Simulation summary

free-standing monolayer 1H-MoS2 with O in place of one S of the upper face (laterally periodic 81-atom layer) was studied in HSE06+rVV10 on r²SCAN+rVV10 geometries, where its highest filled level relative to the vacuum (upper face) equals -6.46 eV and its lowest empty level relative to the vacuum (upper face) equals -4.34 eV.
one K adatom on free-standing monolayer h-BN with a tetravacancy (one N and its three neighbours removed) with O substituted at all 6 rim sites (adsorption site, 68-atom periodic sheet) was studied in r²SCAN+rVV10, where its HOMO level, with the atom-side vacuum level as zero equals -2.15 eV and its absolute LUMO level on the vacuum scale, atom side equals -1.73 eV.
one Sb atom on a free-standing 1H-WS2 sheet with an isolated W vacancy (adsorption site, 80-atom periodic sheet) was studied in HSE06+rVV10 on r²SCAN+rVV10 geometries, where its HOMO level, with the atom-side vacuum level as zero equals -5.41 eV and its absolute LUMO level on the vacuum scale, atom side equals -4.47 eV.
single Ru atom on freestanding pristine monolayer 1H-MoSe2 (adsorption site, 81-atom periodic sheet) was studied in HSE06+rVV10 on r²SCAN+rVV10 geometries, where its HOMO level, with the atom-side vacuum level as zero equals -5.24 eV and its absolute LUMO level on the vacuum scale, atom side equals -3.85 eV.
Ti single atom on defective free-standing 1H-WS2 monolayer with a seven-atom vacancy (1 W + its 6 S neighbours) (adsorption site, 74-atom periodic sheet) was studied in HSE06+rVV10 on r²SCAN+rVV10 geometries, where its HOMO level, with the atom-side vacuum level as zero equals -6.00 eV and its absolute LUMO level on the vacuum scale, atom side equals -5.33 eV.
Hf adatom on free-standing O-doped 1H-MoS2 monolayer (one upper-face S replaced by O) (adsorbed state reached from the upper face, periodic substrate layer of 81 atoms) was studied in HSE06+rVV10 on r²SCAN+rVV10 geometries, where its HOMO level, with the atom-side vacuum level as zero equals -4.68 eV and its absolute LUMO level on the vacuum scale, atom side equals -3.92 eV.
Co adatom on free-standing 1L 1H-WSe2 with a V_W + 3V_Se defect complex of adjacent sites, cut from the upper face (adsorbed state reached from the upper face, periodic substrate layer of 77 atoms) was studied in HSE06+rVV10 on r²SCAN+rVV10 geometries, where its HOMO level, with the atom-side vacuum level as zero equals -5.22 eV and its absolute LUMO level on the vacuum scale, atom side equals -4.26 eV.
Within HSE06+rVV10 on r²SCAN+rVV10 geometries, one Cs atom on suspended single-layer 1H-WSe2 with two vertically aligned Se vacancies, one per face (adsorption site, 79-atom periodic sheet) is found to have a HOMO level, with the atom-side vacuum level as zero of -4.08 eV and an absolute LUMO level on the vacuum scale, atom side of -3.23 eV.
Within r²SCAN+rVV10, single Ir atom on freestanding 1H-MoS2 monolayer with one S vacancy in the top S layer (adsorbed state reached from the upper face, periodic substrate layer of 80 atoms) is found to have a HOMO level, with the atom-side vacuum level as zero of -5.65 eV and an absolute LUMO level on the vacuum scale, atom side of -5.08 eV.
Cr adatom on free-standing O-doped 1H-MoTe2 monolayer (one upper-face Te replaced by O) (adsorbed state reached from the upper face, periodic substrate layer of 63 atoms) was studied in HSE06+rVV10 on r²SCAN+rVV10 geometries, where its HOMO level, with the atom-side vacuum level as zero equals -4.54 eV and its absolute LUMO level on the vacuum scale, atom side equals -3.67 eV.
Within r²SCAN+rVV10, a single Ir adatom on free-standing monolayer h-BN with a six-atom ring vacancy (adsorption site, 66-atom periodic sheet) is found to have a HOMO level, with the atom-side vacuum level as zero of -4.92 eV and an absolute LUMO level on the vacuum scale, atom side of -3.48 eV.
one Hf atom on free-standing pristine monolayer 1T-HfS2 (where it lands, in a periodic sheet of 48 atoms) was studied in HSE06+rVV10 on r²SCAN+rVV10 geometries, where its HOMO level, with the atom-side vacuum level as zero equals -4.95 eV and its absolute LUMO level on the vacuum scale, atom side equals -4.39 eV.
Within HSE06+rVV10 on r²SCAN+rVV10 geometries, one Ir atom on free-standing monolayer 1H-WSe2 with two neighbouring empty Se columns (where it lands, in a periodic sheet of 77 atoms) is found to have a HOMO level, with the atom-side vacuum level as zero of -5.35 eV and an absolute LUMO level on the vacuum scale, atom side of -4.33 eV.
single Cs adatom on a free-standing pristine 1T-ZrS2 monolayer (adsorption site, 48-atom periodic sheet) was studied in r²SCAN+rVV10 (remark: the spin state depends on the k-mesh), where its HOMO level, with the atom-side vacuum level as zero equals -3.94 eV and its absolute LUMO level on the vacuum scale, atom side equals -3.87 eV.
one Hf atom on free-standing monolayer 1T-PtS2 with one S vacancy in the upper face (where it lands from above, in a periodic sheet of 47 atoms) was studied in r²SCAN+rVV10, where its HOMO level, with the atom-side vacuum level as zero equals -5.92 eV and its absolute LUMO level on the vacuum scale, atom side equals -4.18 eV.
one W atom on free-standing pristine hexagonal bilayer SiO2 (where it lands, in a periodic sheet of 84 atoms) was studied in r²SCAN+rVV10, where its HOMO level, with the atom-side vacuum level as zero equals -4.22 eV and its absolute LUMO level on the vacuum scale, atom side equals -2.55 eV.
Within r²SCAN+rVV10, In adatom on free-standing O-doped 1H-WSe2 monolayer (one upper-face Se replaced by O) (adsorbed state reached from the upper face, periodic substrate layer of 81 atoms) (remark: the spin state depends on the k-mesh) is found to have a HOMO level, with the atom-side vacuum level as zero of -3.55 eV and an absolute LUMO level on the vacuum scale, atom side of -3.48 eV.
Within HSE06+rVV10 on r²SCAN+rVV10 geometries, Cd/h-BN (one Cd atom, pristine unsupported monolayer) (adsorption site, 72-atom periodic sheet) is found to have a HOMO level, with the atom-side vacuum level as zero of -5.84 eV and an absolute LUMO level on the vacuum scale, atom side of -1.13 eV.
lone hafnium atom on a free-standing one-layer 1T-SnS2 membrane with two S vacancies, one in each face and as near each other as possible (adsorption site, 46-atom periodic sheet) was studied in r²SCAN+rVV10, where its HOMO level, with the atom-side vacuum level as zero equals -6.07 eV and its absolute LUMO level on the vacuum scale, atom side equals -4.86 eV.
an isolated Ni adatom on free-standing 1H-phase monolayer MoS2 with one S vacancy in the top surface, strained biaxially by +6% (tensile) (adsorbed state reached from the upper face, periodic substrate layer of 80 atoms) was studied in HSE06+rVV10 on r²SCAN+rVV10 geometries, where its HOMO level, with the atom-side vacuum level as zero equals -5.96 eV and its absolute LUMO level on the vacuum scale, atom side equals -5.14 eV.